Compound & Symmetry & Case & Method & Remark & Isotropic ¹¹⁵In hyperfine coupling a [MHz] & Axial ¹¹⁵In hyperfine coupling b (A∥ = a + 2b) [MHz] \\
\hline
IGZO (InGaZnO$_{4}$) & P2/m & Ga vacancy ($\mathrm{V_{Ga}}$), Ga and Zn ordered in rows, charge 0, spin 1/2, about C1 symmetry, nucleus: In with 6 O at 2.13 to 2.22 Å, 4.74 Å from the atom with the most spin & r²SCAN on HSE06 geometries & the state is in doubt; the isotropic part lacks core polarization & -8.47 & -0.23 \\